Simulation summary

[DFT-PBEsol] rock-salt ZrN [Fm-3m], (001) surface, 20.5 Å film: vacuum work function = 2.31 eV; vs expt.: ZrN (Fm-3m): work function 3.9 eV
[DFT-PBEsol] ordered Al0.25Ga0.75 [Pm-3m]: electronic density of states near the Fermi level (within about 0.4 eV) = 0.397 states/eV per atom
[HSE06@PBE] B2NP [P3m1], (11-20) surface, 5.8 Å film: valence band maximum below the vacuum level = 5.64 eV
[MACE-MPA-0 (machine-learned potential)] Zr2CN [P4/mmm], neutral N-on-C antisite, 32-atom cell, from the pure elements: E_form = -1.73 eV
[PBE+D3] AlBN2 [P-4m2], zinc substitutional on aluminum (Zn_Al), 1 in every 8 substituted (remark: doubtful): total spin moment m_s of the cell = 0.993 Bohr magnetons
[AM05] Y4P3S [Pm-3m]: electronic density of states near the Fermi level (within about 0.4 eV) = 0.203 states/eV per atom
[MACE-MPA-0 (machine-learned potential)] galena (PbS) [Fm-3m], neutral S vacancy, 32-atom cell, S-rich: E_form = 2.09 eV
[DFT-PBE] AlGaIn4P6 [Pm]: enthalpy of formation = -0.31 eV per atom
[BLYP] WNb [Cmmm], (010) slab, 6.8 Å thick film (remark: doubtful: it includes the strain energy of another functional's geometry): γ_surf = 2.24 J m⁻²
[DFT-PBEsol] Sn [Fm-3m], (111) slab, 11.2 Å thick film: electronic density of states near the Fermi level (within about 0.2 eV) = 0.550 states/eV per atom
[DFT-PBEsol] L12 Ni3Cu, (111) slab, 4.0 Å thick film: average nearest-neighbor distance ⟨d_NN⟩ = 2.396 Å, film thickness (nucleus to nucleus) = 2.211 Å, shortest interatomic distance d_min = 2.372 Å
[DFT-PBE] Sn4S5Te2Se [Cm]: enthalpy of formation = -0.28 eV per atom
[DFT-HSE06] rock-salt BaTe [Fm-3m], (110) slab, 10.0 Å thick film: electron affinity χ = 2.22 eV; vs expt.: BaTe (cubic, Fm-3m): electron affinity 1.43 eV (298 K)
[DFT-PBE] Ta2Ti [P-3m1], (0001) slab, 14.1 Å thick film (remark: doubtful: it includes the strain energy of another functional's geometry): γ_surf = 2.71 J m⁻²
[HSEsol] ordered Sn1.5Si1.5N4 [Pm], aluminum substitutional on silicon (Al_Si) (site 1 of 3), 1 in every 6 substituted: computed largest E_g near the Fermi energy = 1.870 eV, computed HOMO-LUMO energy gap ΔE_HL = 0.000 eV, total spin moment m_s of the cell = 0.999 Bohr magnetons, maximum local spin moment = 0.242 Bohr magnetons
[PBE+D3(BJ)] Nb3Se2S4 [P1], sheet, 1 layer: average nearest-neighbor distance ⟨d_NN⟩ = 2.497 Å, geometric thickness (center to center of the outermost atoms) = 3.501 Å, lattice constant a = 5.793 Å
[PW91] 6H-ZnS [P63mc], neutral S vacancy (site 2 of 3), 36-atom cell: computed largest E_g near the Fermi energy = 1.977 eV, computed HOMO-LUMO energy gap ΔE_HL = 1.977 eV; vs expt.: undoped ZnS (6H, P63mc): band gap 3.84 eV
[MACE-MPA-0 (machine-learned potential)] Al4B2O [Cm]: bulk modulus B_0 = 77 GPa
[SevenNet-0 (machine-learned potential)] B1 HfN, neutral nitrogen vacancy (V_N), 32-atom supercell, N-rich conditions: E_form = 2.86 eV
[MACE-MPA-0 (machine-learned potential)] Li2ZrTeO6 [R3], neutral O vacancy (3-fold site), 40-atom cell, from the pure elements: E_form = 2.90 eV
[LAK] cubic double perovskite NbYBa2O6, (110) slab, 6.0 Å thick film: valence band maximum below the vacuum level = 5.25 eV
[DFT-r2SCAN] BiLiO3 [R-3]: conduction-band effective mass = 0.39 m₀
[DFT-PBEsol] NaNbO3 [R3c]: single-crystal elastic constant C44 = 42.61 GPa, ν (Hill average) = 0.300, longitudinal wave speed c_L in a polycrystal = 6.443 km s⁻¹, transverse acoustic velocity v_T in polycrystalline form = 3.446 km s⁻¹, θ_D from elastic constants = 501.7 K
[DFT (LDA)] Zr2PbBaO6 [P4/mmm]: lattice constant a = 4.118 Å, unit-cell parameter c = 8.230 Å, density = 7.410 g/cc, average nearest-neighbor distance ⟨d_NN⟩ = 2.224 Å, mean Pb–neighbor distance (12 nearest neighbors) = 2.906 Å